Simulation summary

compound, space group, system, method, remark, result
ZrW2MoS8, Cm, "neutral S vacancy (site 4 of 4), 24-atom cell, from the pure elements", r2SCAN+SOC, doubtful: it includes the strain energy of another functional's geometry, defect formation energy 2.2 eV
Ti2PSe2, R-3m, "sheet, 3 layers", r2SCAN+D3(BJ), -, calculated band gap 0.0 eV
Cr₂NbHf₂C₅, "R3m, No. 160", "neutral hafnium vacancy (V_Hf) (site 2 of 2), supercell size: 40 atoms", r2SCAN, -, mean outward shift of the defect site's first shell of neighbours 0.074 Å; largest shift of a host atom 0.083 Å
Ga₄Pt₆Sr, "P6̄m2, No. 187", "neutral carbon interstitial (Cᵢ), supercell size: 33 atoms", HSE06, -, density of states within about 0.4 eV of the Fermi level 0.299 states/eV per atom
Sc3Rh2In3, P-62m, "Ag substituting for Rh, 1 in 6", PBEsol, -, density of states within about 0.4 eV of the Fermi level 0.599 states/eV per atom
Ga₄IrRu₂Sr, "R3̄m, No. 166", "nickel replacing iridium (Ni_Ir), 1/4 substitution", HSE06, -, substitution energy 0.1 eV
Fe₂Ru₂V₃, -, "thin film exposing the (0001) face, roughly 12 angstroms thick, using the ordered phase's crystallographic axes, outermost iron atoms replaced by nickel", r2SCAN, "doubtful: the cells may be in different spin or electronic states, so their differences needn't come from the stated change", work function 4.4 eV
anatase (TiO2), -, "K substituting for Ti, 1 in 10", ωB97X, -, calculated gap between filled and empty levels 0.000 eV
ordered Rb₀.₈K₀.₂F (100) surface, "I4/mmm, No. 139", d_slab = 3.9 Å, HISS+SOC, -, electron affinity 0.6 eV
ZrO2, P42/nmc, "Mn substituting for Zr, 1 in 8", PBEsol, -, net spin moment of the cell 3 μB; largest spin moment on one atom 2.551 μB
ZnY₃, "Cmmm, No. 65", -, HSE06, -, calculated band gap 0.0 eV
Fe₂EuP₂ (101) surface, "I4/mmm, No. 139", d_slab = 7.1 Å, PBEsol, -, surface energy 2.0 J/m2
Sn₂NiAuBa, -, "thin film exposing the (100) face, roughly 9 angstroms thick, using the ordered phase's crystallographic axes, outermost tin atoms replaced by indium", HSE06, -, work function 3.5 eV
PdY₂Ge (100) surface, "P2₁/m, No. 11", d_slab = 10.8 Å, r2SCAN+SOC, -, calculated band gap 0.0 eV
FeY₂C₄, "Ibam, No. 72", "neutral carbon vacancy (V_C) (6-fold site), supercell size: 28 atoms", PBEsol, -, mean outward shift of the defect site's first shell of neighbours -0.029 Å; largest shift of a host atom 0.215 Å
LaYPd4Al2, P-6m2, "Zn substituting for Al, 1 in 8", PBEsol, -, substitution energy 0.6 eV